Calculated properties

At the r²SCAN level, a random substitutional alloy of Al3.75Co0.25C3 [R-3m, No. 166] shows an average aluminum–carbon nearest-neighbour (NN) separation of 2.05 Å and an average cobalt–carbon nearest-neighbour (NN) separation of 2.06 Å.

At the r²SCAN+rVV10 level, a random substitutional alloy of CdGe(As0.896P0.104)2 [I-42d, No. 122] shows an average cadmium–arsenic nearest-neighbour (NN) separation of 2.63 Å, an average cadmium–phosphorus nearest-neighbour (NN) separation of 2.56 Å, an average germanium–arsenic nearest-neighbour (NN) separation of 2.43 Å and an average germanium–phosphorus nearest-neighbour (NN) separation of 2.35 Å.

According to r²SCAN, a random substitutional alloy of CuGa0.25Fe0.75S2 [I-42d, No. 122] has an average gallium–sulfur nearest-neighbour (NN) separation of 2.29 Å and an average iron–sulfur nearest-neighbour (NN) separation of 2.26 Å.

According to r²SCAN, a random substitutional alloy of GaN0.927As0.073 [F-43m, No. 216] has an average gallium–nitrogen nearest-neighbour (NN) separation of 1.96 Å and an average gallium–arsenic nearest-neighbour (NN) separation of 2.28 Å.

At the r²SCAN level, a random substitutional alloy of Ca2Ge0.25Si0.75O4 [Pnma, No. 62] shows an average germanium–oxygen nearest-neighbour (NN) separation of 1.76 Å and an average silicon–oxygen nearest-neighbour (NN) separation of 1.64 Å.

According to r²SCAN, a random substitutional alloy of (Ti0.25Cr0.75)2AlC [P63/mmc, No. 194] has an average titanium–carbon nearest-neighbour (NN) separation of 2.06 Å and an average chromium–carbon nearest-neighbour (NN) separation of 1.99 Å.

At the r²SCAN+U level, a random substitutional alloy of Y0.625Gd0.375TiO3 [Pnma, No. 62] shows an average yttrium–oxygen nearest-neighbour (NN) separation of 2.44 Å and an average gadolinium–oxygen nearest-neighbour (NN) separation of 2.46 Å.

According to r²SCAN, a random substitutional alloy of B0.964Ga0.036As [F-43m, No. 216] has an average boron–arsenic nearest-neighbour (NN) separation of 2.08 Å and an average gallium–arsenic nearest-neighbour (NN) separation of 2.30 Å.